First-principles data

## zinc-blende InP [F-43m], Be on In's site next to P on In's site, charge -1, Cs symmetry
HSE06 at r2SCAN's lattice results
remark: further local modes may be missing; the cell may be too small
average Be–P bond length (4 bonds of the defect Be, 64-site supercell, single k-point): 2.243 Å
⟨d(P–P)⟩ over 3 P neighbors of the defect P (64-site cell, single k-point): 2.313 Å